At the r2SCAN meta-GGA level, CdBaF4 (Cmc21) shows a formation energy of -3.31 eV per atom.
At the r2SCAN meta-GGA level, Pd4IrMg5 (P4/mmm) shows a nearest neighbours (Mg–Ir) of 2.68 Å and a nearest neighbours (Mg–Pd) of 2.71 Å.
At the HSE06 hybrid DFT level, TaK2F8 (P-1) shows a sizes of the largest moments within atomic spheres (F) of 0.48 μB.
According to r2SCAN+U+rVV10, RbMn2Cl5 (Cmcm) has a computed band gap of 4.28 eV.
According to r2SCAN+rVV10, C28H22Br4O4 (P-1) has a nearest neighbours (H–O) of 1.00 Å, a nearest neighbours (C–H) of 1.08 Å, a nearest neighbours (C–O) of 1.25 Å, a nearest neighbours (C–C) of 1.36 Å and a nearest neighbours (C–Br) of 1.89 Å.
At the r2SCAN meta-GGA level, Sn2Hf2Sc2C (I4/mmm) shows a states at the Fermi level per eV per atom of its element (Sc 3d) of 1.05, a states at the Fermi level per eV per atom of its element (Hf 5d) of 1.12, a states at the Fermi level per eV per atom of its element (Sn 5s) of 0.005, a states at the Fermi level per eV per atom of its element (Sn 5p) of 0.17 and a states at the Fermi level per eV per atom of its element (C 2p) of 0.073.
According to r2SCAN meta-GGA, NaAgCO3 (C2/c) has a hole mass (at 2° from c) of 0.85 m_e, a hole mass (at 2° from the normal to the bc plane) of 3.5 m_e and a hole mass (along b) of 14 m_e.
At the r2SCAN meta-GGA level, CaSc2Se4 (Cmcm) shows a nearest neighbours (Sc–Se) of 2.64 Å and a nearest neighbours (Ca–Se) of 2.88 Å.
At the r2SCAN meta-GGA level, SrSc3(BO3)4 (R32) shows a mean Bader basin volume (Sr) of 16.7 Å³, a mean Bader basin volume (Sc) of 8.4 Å³, a mean Bader basin volume (B) of 1.5 Å³ and a mean Bader basin volume (O) of 14.8 Å³.
At the r2SCAN with spin–orbit coupling level, Cs2Ge4O7 (P-3m1) shows a valence spin splitting of 0.00 meV, a valence spin splitting coefficient α of 0.00 eV Å, a conduction spin splitting of 0.00 meV and a conduction spin splitting coefficient α of 0.00 eV Å.
According to r2SCAN+rVV10, RbI2Br (Cm) has a formation energy of -0.95 eV per atom.
According to r2SCAN meta-GGA, AlCu2BSe4 (I-4) has a hole mass (in the ab plane) of 1.0 m_e and a hole mass (along c) of 0.69 m_e.
At the r2SCAN meta-GGA level, MgSc3N (Pm) shows a magnetic moment of 0.03 μB per atom.
According to r2SCAN shifted to the HSE06 gap, Ir2SrP2 (P3221) has a refractive index at 589 nm (across c) of 4.09 and a refractive index at 589 nm (along c) of 3.56.
At the r2SCAN+rVV10 level, Rb2NaIrBr6 (P-3m1) shows a formation energy of -1.31 eV per atom.
According to r2SCAN meta-GGA, Ti2ULi2S6 (C2/m) has a states at Fermi level with spin-orbit coupling of 0.32 per eV per atom.
At the r2SCAN meta-GGA level, trinickel phosphide (Ni3P) (Pnma) shows a reflectance (450 nm) of 41 %, a reflectance (550 nm) of 53 %, a reflectance (633 nm) of 60 % and a reflectance (650 nm) of 61 %.
According to r2SCAN meta-GGA, Ni4VP2 (P42/mnm) has a mean Bader charge (V) of 1.27 e, a mean Bader charge (Ni) of -0.01 e and a mean Bader charge (P) of -0.62 e.
According to r2SCAN+rVV10, BaPdBi3 (Pmn21) has a reflectance (450 nm) of 52 %, a reflectance (550 nm) of 54 %, a reflectance (633 nm) of 56 % and a reflectance (650 nm) of 56 %.
At the r2SCAN meta-GGA level, Ga2NiCa (Cmcm) shows a reflectance (450 nm) of 46 %, a reflectance (550 nm) of 46 %, a reflectance (633 nm) of 55 % and a reflectance (650 nm) of 57 %.
According to r2SCAN meta-GGA, PtMg11Sr (C2/m) has an absorption of a small sphere in water (400 to 700 nm) of 15 μm²/μm³ and an absorption of a small sphere in water (700 to 1350 nm) of 2.8 μm²/μm³.
According to r2SCAN meta-GGA, Y2Ni3PtSi4 (P-4m2) has a log moment slope with log volume of 1.72 and a hydrostatic bulk modulus of 154 GPa.
According to r2SCAN meta-GGA, Fe4CoSi (P4/mmm) (remark: metallic, and in good metals electrons carry most of the heat) has a bulk over shear modulus of 1.93, a longitudinal sound speed of 6.58 km/s, a transverse sound speed of 3.64 km/s, a mean sound speed of 4.06 km/s, a Debye temperature of 541 K and a minimum lattice thermal conductivity of 1.5 W/(m K).
At the r2SCAN meta-GGA level, Ta2GeC (R3m) shows a wavelength (dip in reflectance) of 460 nm and a reflectance (dip in reflectance) of 46 %.
According to GW (G0W0@r2SCAN), barium nickel vanadate (BaNi2V2O8) (R-3) has a computed band gap of 3.66 eV.
At the r2SCAN meta-GGA level, Pd4Nb5Si4 (I4/m) shows a mean Bader basin volume (Nb) of 15.0 Å³, a mean Bader basin volume (Pd) of 16.9 Å³ and a mean Bader basin volume (Si) of 14.5 Å³.
At the r2SCAN meta-GGA level, AlTi4GeN2 (P-6m2) shows a bulk modulus of 175 GPa.
At the r2SCAN meta-GGA level, AgCu6 (I4/mmm) shows a mean Bader charge (Cu) of 0.01 e and a mean Bader charge (Ag) of -0.09 e.
At the r2SCAN meta-GGA level, PaK2Si3O9 (P63/m) shows a computed least direct gap of 1.16 eV and a computed band gap with spin-orbit coupling of 0.99 eV.
At the r2SCAN+rVV10 level, Hg2MgCs2Te4 (C2/m) shows a volume of 35.9 Å³ per atom.
According to r2SCAN meta-GGA, MoMnAlC (P-3m1) has an electrons per atom (filled shells, Mo 4d) of 5.2, a band centre from the Fermi level (filled shells, Mo 4d) of -3.55 eV, an electrons per atom (filled shells, Mn 3d) of 5.6, a band centre from the Fermi level (filled shells, Mn 3d) of -2.98 eV, an electrons per atom (filled shells, Al 3p) of 2.2 and a band centre from the Fermi level (filled shells, Al 3p) of -3.88 eV.
According to r2SCAN meta-GGA, ZnCu4Ni3 (C2/m) has a bulk modulus of 179 GPa.